Calculated properties

At the rev-vdW-DF2 level, an adsorbed layer of atomic oxygen on the Si-terminated TaSi2(10-12) surface (O coverage of 9.8 atoms/nm²) (remark: this method missed its lab check on pure metals; metastable, as a structure with one of the layer's atoms under the surface lies lower) shows a per-O average adsorption energy relative to gaseous H2O minus gaseous H2, negative if exothermic of -1.48 eV.